DFT results

fluorite CaF2(110)/tetragonal BaSrTi2O6(100) [perovskite (110)] interface | r2SCAN+rVV10 | work per unit area to separate the interface into two free surfaces 1.16 J m⁻² | minimum distance across the interface d_min 2.09 angstrom | interface dipole -1.87 eV
Pm-3m VIr3(100) on P4/nmm HfSiS(001) | r2SCAN+rVV10 | work per unit area to separate the interface into two free surfaces 2.66 J m⁻² | minimum distance across the interface d_min 2.26 angstrom | contact potential difference Φ(VIr3) − Φ(HfSiS) 0.35 eV
P63/mmc MnAs(10-10) on I4/mmm Pt2Si(101) | r2SCAN+rVV10 | work per unit area to separate the interface into two free surfaces 1.48 J m⁻² | minimum distance across the interface d_min 2.50 angstrom | contact potential difference Φ(MnAs) − Φ(Pt2Si) -0.14 eV
hexagonal Zr3Al3C5(0001)/AuCu3-type TmIn3(111) interface | r2SCAN+rVV10 | work per unit area to separate the interface into two free surfaces 2.21 J m⁻² | minimum distance across the interface d_min 3.04 angstrom | contact potential difference Φ(Zr3Al3C5) − Φ(TmIn3) -0.52 eV
bcc Cr(100)/cubic PbS(100) interface | r2SCAN+rVV10 (remark: this method failed a lab check: work of separation) | work per unit area to separate the interface into two free surfaces 1.65 J m⁻²
orthorhombic Co2Si(100)/TiSi2(010) (Cmcm) interface | r2SCAN+rVV10 | work per unit area to separate the interface into two free surfaces 5.68 J m⁻² | minimum distance across the interface d_min 2.11 angstrom | contact potential difference Φ(Co2Si) − Φ(TiSi2) -1.22 eV
tetragonal CaMoO4(101)/orthorhombic OsAs2(001) interface | r2SCAN+rVV10 | work per unit area to separate the interface into two free surfaces 0.80 J m⁻² | minimum distance across the interface d_min 2.09 angstrom | interface dipole -1.55 eV
δ-Ni2Si(001)/hexagonal TiB2(10-12) interface | r2SCAN+rVV10 | work per unit area to separate the interface into two free surfaces 4.41 J m⁻² | minimum distance across the interface d_min 2.01 angstrom | contact potential difference Φ(Ni2Si) − Φ(TiB2) 1.34 eV
hexagonal WS2(0001)/SiC(111)B (F-43m) interface | r2SCAN+rVV10 | work per unit area to separate the interface into two free surfaces 0.63 J m⁻² | minimum distance across the interface d_min 2.30 angstrom | interface dipole -0.43 eV
trigonal La2O3(0001)/tetragonal Sr3SiO5(100) interface | r2SCAN+rVV10 | work per unit area to separate the interface into two free surfaces 0.89 J m⁻² | minimum distance across the interface d_min 2.38 angstrom | interface dipole 1.10 eV
P63/mmc Ti(0001) on Cmc21 Si2N2O(110) | r2SCAN+rVV10 (remark: this method failed a lab check: work of separation) | work per unit area to separate the interface into two free surfaces 3.07 J m⁻²
hexagonal Zr5Ge3(10-10)/tetragonal AlGaAs2(112) [zincblende (110)] interface | r2SCAN+rVV10 (remark: this method failed a lab check: work of separation) | work per unit area to separate the interface into two free surfaces 2.46 J m⁻²